When Lu<sub>3</sub>Ni<sub>8</sub>Al in P6<sub>3</sub>/mmc, hexagonal (r2SCAN structure) is calculated with DFT (r2SCAN), the ballistic conductance per area (across the (0001) plane) is 0.487 ×10¹⁵ S/m², the ballistic conductance per area (across the (10-10) plane) is 0.320 ×10¹⁵ S/m², the ballistic conductance per area (across the (11-20) plane) is 0.326 ×10¹⁵ S/m² and the ballistic conductance per area (across the (10-11) plane) is 0.349 ×10¹⁵ S/m².
We ran hybrid DFT (HSE06) on NbIrSi in Pnma, orthorhombic (r2SCAN structure, axes b < a < c) and found that its ballistic conductance per area (across the (111) plane) is 0.156 ×10¹⁵ S/m².
We ran r²SCAN+SOC on L21 MgNi<sub>2</sub>Sn (remark: not checked against measurements) and found that its ballistic conductance per area (across the (001) plane) is 0.900 ×10¹⁵ S/m², its ballistic conductance per area (across the (110) plane) is 0.910 ×10¹⁵ S/m², its ballistic conductance per area (across the (111) plane) is 0.932 ×10¹⁵ S/m² and its ballistic conductance per area (mean over all planes) is 0.912 ×10¹⁵ S/m².
We ran r²SCAN+SOC on L12 TiIr<sub>3</sub> in Pm-3m, cubic (r2SCAN structure) and found that its ballistic conductance per area (across the (001) plane) is 0.879 ×10¹⁵ S/m², its ballistic conductance per area (across the (110) plane) is 0.858 ×10¹⁵ S/m² and its ballistic conductance per area (across the (111) plane) is 0.861 ×10¹⁵ S/m².
We ran RPBE on D023 Al3Zr in I4/mmm (D023 structure) (remark: not checked against measurements) and found that its ballistic conductance per area (across the (001) plane) is 0.285 ×10¹⁵ S/m², its ballistic conductance per area (across the (100) plane) is 0.427 ×10¹⁵ S/m², its ballistic conductance per area (across the (110) plane) is 0.424 ×10¹⁵ S/m², its ballistic conductance per area (across the (101) plane) is 0.424 ×10¹⁵ S/m², its ballistic conductance per area (across the (111) plane) is 0.421 ×10¹⁵ S/m² and its ballistic conductance per area (mean over all planes) is 0.383 ×10¹⁵ S/m².
We ran LAK on B2 ScCu (r2SCAN structure) and found that its ballistic conductance per area (across the (001) plane) is 0.760 ×10¹⁵ S/m², its ballistic conductance per area (across the (110) plane) is 0.854 ×10¹⁵ S/m² and its ballistic conductance per area (across the (111) plane) is 0.893 ×10¹⁵ S/m².
We ran LAK on CaPdSn<sub>2</sub> in Cmcm, orthorhombic (r2SCAN structure, axes a < c < b) and found that its ballistic conductance per area (across the (001) plane) is 0.419 ×10¹⁵ S/m², its ballistic conductance per area (across the (100) plane) is 0.350 ×10¹⁵ S/m², its ballistic conductance per area (across the (010) plane) is 0.365 ×10¹⁵ S/m², its ballistic conductance per area (across the (110) plane) is 0.367 ×10¹⁵ S/m², its ballistic conductance per area (across the (101) plane) is 0.403 ×10¹⁵ S/m² and its ballistic conductance per area (across the (011) plane) is 0.443 ×10¹⁵ S/m².
We ran DFT (PBEsol) on CaNi<sub>4</sub>Sn<sub>2</sub> in I4/mcm, tetragonal (r2SCAN structure) and found that its ballistic conductance per area (across the (001) plane) is 0.591 ×10¹⁵ S/m², its ballistic conductance per area (across the (100) plane) is 0.389 ×10¹⁵ S/m², its ballistic conductance per area (across the (110) plane) is 0.378 ×10¹⁵ S/m², its ballistic conductance per area (across the (101) plane) is 0.530 ×10¹⁵ S/m² and its ballistic conductance per area (across the (111) plane) is 0.482 ×10¹⁵ S/m².
We ran DFT (PBEsol) on L12 ScGa<sub>3</sub> (remark: not checked against measurements) and found that its ballistic conductance per area (across the (001) plane) is 0.828 ×10¹⁵ S/m², its ballistic conductance per area (across the (110) plane) is 0.827 ×10¹⁵ S/m², its ballistic conductance per area (across the (111) plane) is 0.807 ×10¹⁵ S/m² and its ballistic conductance per area (mean over all planes) is 0.826 ×10¹⁵ S/m².
When Y<sub>2</sub>Ru<sub>3</sub>Ge<sub>5</sub> in Ibam, orthorhombic (r2SCAN structure, axes c < a < b) is calculated with DFT (r2SCAN), the ballistic conductance per area (across the (001) plane) is 0.117 ×10¹⁵ S/m², the ballistic conductance per area (across the (100) plane) is 0.0803 ×10¹⁵ S/m², the ballistic conductance per area (across the (010) plane) is 0.0485 ×10¹⁵ S/m², the ballistic conductance per area (across the (110) plane) is 0.0723 ×10¹⁵ S/m², the ballistic conductance per area (across the (101) plane) is 0.113 ×10¹⁵ S/m² and the ballistic conductance per area (across the (011) plane) is 0.108 ×10¹⁵ S/m².
We ran LAK on Cu<sub>3</sub>Al in Pmmn, orthorhombic (r2SCAN structure, axes a < c < b) and found that its ballistic conductance per area (across the (001) plane) is 0.913 ×10¹⁵ S/m², its ballistic conductance per area (across the (100) plane) is 1.06 ×10¹⁵ S/m², its ballistic conductance per area (across the (010) plane) is 0.917 ×10¹⁵ S/m², its ballistic conductance per area (across the (110) plane) is 0.989 ×10¹⁵ S/m², its ballistic conductance per area (across the (101) plane) is 1.00 ×10¹⁵ S/m² and its ballistic conductance per area (across the (011) plane) is 0.938 ×10¹⁵ S/m².
We ran DFT (r2SCAN) on HfIrSn in P-62m (r2SCAN structure) and found that its ballistic conductance per area (across the (0001) plane) is 0.386 ×10¹⁵ S/m², its ballistic conductance per area (across the (10-10) plane) is 0.0491 ×10¹⁵ S/m², its ballistic conductance per area (across the (11-20) plane) is 0.0491 ×10¹⁵ S/m² and its ballistic conductance per area (across the (10-11) plane) is 0.334 ×10¹⁵ S/m².
When CoSn-type RhPb is calculated with hybrid DFT (HSE06) (remark: not checked against measurements; the lattice has imaginary phonons at 295 K in one or more functionals), the ballistic conductance per area (across the (0001) plane) is 0.815 ×10¹⁵ S/m², the ballistic conductance per area (across the (10-10) plane) is 0.229 ×10¹⁵ S/m², the ballistic conductance per area (across the (11-20) plane) is 0.233 ×10¹⁵ S/m², the ballistic conductance per area (across the (10-11) plane) is 0.617 ×10¹⁵ S/m² and the ballistic conductance per area (mean over all planes) is 0.465 ×10¹⁵ S/m².
We ran hybrid DFT (HSE06) on YNiAl2 in Cmcm (r2SCAN structure, axes a < c < b) and found that its ballistic conductance per area (across the (111) plane) is 0.483 ×10¹⁵ S/m².
When B20 RhSi in P213 is calculated with TASK (remark: not checked against measurements), the ballistic conductance per area (across the (001) plane) is 0.0948 ×10¹⁵ S/m², the ballistic conductance per area (across the (110) plane) is 0.0975 ×10¹⁵ S/m², the ballistic conductance per area (across the (111) plane) is 0.0992 ×10¹⁵ S/m² and the ballistic conductance per area (mean over all planes) is 0.0975 ×10¹⁵ S/m².
When α-LuAlB<sub>4</sub> (r2SCAN structure, axes c < a < b) is calculated with LAK, the ballistic conductance per area (across the (111) plane) is 0.412 ×10¹⁵ S/m².
When Mg<sub>5</sub>Tl<sub>2</sub> in Ibam, orthorhombic (r2SCAN structure, axes c < a < b) is calculated with DFT (PBEsol), the ballistic conductance per area (across the (001) plane) is 0.475 ×10¹⁵ S/m², the ballistic conductance per area (across the (100) plane) is 0.464 ×10¹⁵ S/m², the ballistic conductance per area (across the (010) plane) is 0.510 ×10¹⁵ S/m², the ballistic conductance per area (across the (110) plane) is 0.486 ×10¹⁵ S/m², the ballistic conductance per area (across the (101) plane) is 0.486 ×10¹⁵ S/m² and the ballistic conductance per area (across the (011) plane) is 0.479 ×10¹⁵ S/m².
When LaOs2B2 in Fddd (r2SCAN structure, axes a < b < c) is calculated with LAK, the ballistic conductance per area (across the (001) plane) is 0.310 ×10¹⁵ S/m², the ballistic conductance per area (across the (100) plane) is 0.192 ×10¹⁵ S/m², the ballistic conductance per area (across the (010) plane) is 0.339 ×10¹⁵ S/m², the ballistic conductance per area (across the (110) plane) is 0.250 ×10¹⁵ S/m², the ballistic conductance per area (across the (101) plane) is 0.257 ×10¹⁵ S/m² and the ballistic conductance per area (across the (011) plane) is 0.340 ×10¹⁵ S/m².
We ran DFT (r2SCAN) on Ti<sub>2</sub>Ni<sub>2</sub>In in P4<sub>2</sub>/mnm, tetragonal (r2SCAN structure) and found that its ballistic conductance per area (across the (001) plane) is 0.664 ×10¹⁵ S/m², its ballistic conductance per area (across the (100) plane) is 0.334 ×10¹⁵ S/m², its ballistic conductance per area (across the (110) plane) is 0.307 ×10¹⁵ S/m², its ballistic conductance per area (across the (101) plane) is 0.558 ×10¹⁵ S/m² and its ballistic conductance per area (across the (111) plane) is 0.501 ×10¹⁵ S/m².
We ran hybrid DFT (HSE06) on Hf2S in P63/mmc (r2SCAN structure) and found that its ballistic conductance per area (across the (0001) plane) is 0.233 ×10¹⁵ S/m², its ballistic conductance per area (across the (10-10) plane) is 0.274 ×10¹⁵ S/m², its ballistic conductance per area (across the (11-20) plane) is 0.277 ×10¹⁵ S/m² and its ballistic conductance per area (across the (10-11) plane) is 0.277 ×10¹⁵ S/m².
When NbPS in Immm (r2SCAN structure, axes a < b < c) is calculated with r²SCAN+SOC, the ballistic conductance per area (across the (001) plane) is 0.188 ×10¹⁵ S/m², the ballistic conductance per area (across the (100) plane) is 0.358 ×10¹⁵ S/m², the ballistic conductance per area (across the (010) plane) is 0.347 ×10¹⁵ S/m², the ballistic conductance per area (across the (110) plane) is 0.377 ×10¹⁵ S/m², the ballistic conductance per area (across the (101) plane) is 0.352 ×10¹⁵ S/m² and the ballistic conductance per area (across the (011) plane) is 0.344 ×10¹⁵ S/m².
When β-TiCu<sub>4</sub> (r2SCAN structure, axes b < a < c) is calculated with DFT (r2SCAN), the ballistic conductance per area (across the (111) plane) is 0.507 ×10¹⁵ S/m².
We ran DFT (PBEsol) on Ti<sub>2</sub>PbC in P6<sub>3</sub>/mmc, hexagonal (r2SCAN structure) and found that its ballistic conductance per area (across the (0001) plane) is 0.289 ×10¹⁵ S/m², its ballistic conductance per area (across the (10-10) plane) is 0.679 ×10¹⁵ S/m², its ballistic conductance per area (across the (11-20) plane) is 0.678 ×10¹⁵ S/m² and its ballistic conductance per area (across the (10-11) plane) is 0.674 ×10¹⁵ S/m².
We ran hybrid DFT (HSE06) on K3Au5In in Imma (r2SCAN structure, axes a < c < b) and found that its ballistic conductance per area (across the (001) plane) is 0.179 ×10¹⁵ S/m², its ballistic conductance per area (across the (100) plane) is 0.232 ×10¹⁵ S/m², its ballistic conductance per area (across the (010) plane) is 0.172 ×10¹⁵ S/m², its ballistic conductance per area (across the (110) plane) is 0.233 ×10¹⁵ S/m², its ballistic conductance per area (across the (101) plane) is 0.215 ×10¹⁵ S/m² and its ballistic conductance per area (across the (011) plane) is 0.176 ×10¹⁵ S/m².
We ran DFT (PBEsol) on Nb<sub>7</sub>Ru<sub>6</sub>B<sub>8</sub> in P6/m, hexagonal (r2SCAN structure) and found that its ballistic conductance per area (across the (0001) plane) is 0.491 ×10¹⁵ S/m², its ballistic conductance per area (across the (10-10) plane) is 0.227 ×10¹⁵ S/m², its ballistic conductance per area (across the (11-20) plane) is 0.225 ×10¹⁵ S/m² and its ballistic conductance per area (across the (10-11) plane) is 0.469 ×10¹⁵ S/m².
We ran DFT (r2SCAN) on khatyrkite (copper dialuminide) (r2SCAN structure) and found that its ballistic conductance per area (across the (001) plane) is 1.10 ×10¹⁵ S/m², its ballistic conductance per area (across the (100) plane) is 0.931 ×10¹⁵ S/m², its ballistic conductance per area (across the (110) plane) is 0.894 ×10¹⁵ S/m², its ballistic conductance per area (across the (101) plane) is 0.976 ×10¹⁵ S/m² and its ballistic conductance per area (across the (111) plane) is 0.969 ×10¹⁵ S/m².
We ran TASK on elemental gallium (Ga) in Cmcm, orthorhombic (remark: not checked against measurements; the lattice has imaginary phonons at 295 K in one or more functionals) and found that its ballistic conductance per area (across the (111) plane) is 1.05 ×10¹⁵ S/m² and its ballistic conductance per area (mean over all planes) is 1.02 ×10¹⁵ S/m².
When Ni<sub>5</sub>Al<sub>3</sub> in Cmmm, orthorhombic (with the a axis shorter than b) is calculated with DFT (r2SCAN) (remark: not checked against measurements), the ballistic conductance per area (across the (111) plane) is 0.620 ×10¹⁵ S/m² and the ballistic conductance per area (mean over all planes) is 0.597 ×10¹⁵ S/m².
We ran DFT (r2SCAN) on BaAuSn<sub>3</sub> in I4mm, tetragonal (r2SCAN structure) and found that its ballistic conductance per area (across the (001) plane) is 0.122 ×10¹⁵ S/m², its ballistic conductance per area (across the (100) plane) is 0.356 ×10¹⁵ S/m², its ballistic conductance per area (across the (110) plane) is 0.348 ×10¹⁵ S/m², its ballistic conductance per area (across the (101) plane) is 0.328 ×10¹⁵ S/m² and its ballistic conductance per area (across the (111) plane) is 0.336 ×10¹⁵ S/m².
When Y3GaC in Pm-3m (r2SCAN structure) is calculated with DFT (r2SCAN) (remark: its Fermi surface is small, so slight doping could change this greatly), the ballistic conductance per area (across the (001) plane) is 0.0266 ×10¹⁵ S/m², the ballistic conductance per area (across the (110) plane) is 0.0244 ×10¹⁵ S/m² and the ballistic conductance per area (across the (111) plane) is 0.0247 ×10¹⁵ S/m².
We ran r²SCAN+SOC on Sc2Ni2In in P4/mbm (r2SCAN structure) and found that its ballistic conductance per area (across the (001) plane) is 0.497 ×10¹⁵ S/m², its ballistic conductance per area (across the (100) plane) is 0.303 ×10¹⁵ S/m², its ballistic conductance per area (across the (110) plane) is 0.294 ×10¹⁵ S/m², its ballistic conductance per area (across the (101) plane) is 0.502 ×10¹⁵ S/m² and its ballistic conductance per area (across the (111) plane) is 0.491 ×10¹⁵ S/m².
When CaNi<sub>2</sub>Zn<sub>3</sub> in P6/mmm, hexagonal (r2SCAN structure) is calculated with LAK, the ballistic conductance per area (across the (0001) plane) is 0.697 ×10¹⁵ S/m², the ballistic conductance per area (across the (10-10) plane) is 0.426 ×10¹⁵ S/m², the ballistic conductance per area (across the (11-20) plane) is 0.418 ×10¹⁵ S/m² and the ballistic conductance per area (across the (10-11) plane) is 0.694 ×10¹⁵ S/m².